According to r2SCAN, In<sub>2</sub>Ni<sub>3</sub>La (#191) has a mean atomic volume of 18.0 Å³/atom.

According to r2SCAN, D023 Al<sub>3</sub>Hf (#139) has a ρ of 6.39 g/cm^3, a ΔE vs. competing phases of -55 meV atom⁻¹, an atomisation energy per atom of 4.72 eV atom⁻¹ and a DOS at the Fermi level of 0.27 per eV per atom. When it is measured, the density is 6.31 g/cm³ (X-ray).

At the r2SCAN+rVV10 level, the Im-3m Cr(111)/Pm-3m NiAl(111) interface, fit 4 shows a work of separation of 5.58 J/m2, a shortest interatomic distance across the interface of 2.50 Å and a junction contact potential of -0.753 eV.

At the HSE06 + SOC level, the InP<sub>0.8125</sub>As<sub>0.1875</sub>/Ga<sub>0.4375</sub>In<sub>0.5625</sub>Sb heterojunction grown on Al<sub>0.25</sub>Ga<sub>0.75</sub>Sb(110) shows a conduction band offset ΔE<sub>c</sub> (positive if lower in InP0.8125As0.1875) of 0.663 eV and a calculated energy gap of InP0.8125As0.1875 of 0.632 eV.

According to r2SCAN+rVV10 with HSE06 band edges, the Fm-3m KCl(100)/P4<sub>2</sub>/mnm CoF<sub>2</sub>(110) interface has a valence band offset ΔE<sub>v</sub> (positive if lower in CoF<sub>2</sub>) of 0.196 eV and a conduction band offset ΔE<sub>c</sub> (positive if lower in CoF<sub>2</sub>) of 1.82 eV.

According to a dielectric-dependent hybrid + SOC, SrSnO3/Sr0.5Pb0.5ZrO3 on LaInO3(001) (remark: this method failed a lab check: barrier for electrons) has a conduction band offset ΔE<sub>c</sub> (positive if lower in SrSnO<sub>3</sub>) of 1.77 eV.

At the r2SCAN+rVV10 level, the Fm-3m SrO(100)/R-3m Sr<sub>3</sub>V<sub>2</sub>O<sub>8</sub>(01-12) interface shows a work of separation of 0.706 J/m2, a shortest interatomic distance across the interface of 2.43 Å and an interface dipole Δ of -0.376 eV.

At the r2SCAN+rVV10 level, Fd-3m ZnAl2O4(110) on F-43m InP(110) shows a work of separation of 1.12 J/m2, a shortest interatomic distance across the interface of 2.15 Å and an interface dipole Δ of 0.00126 eV.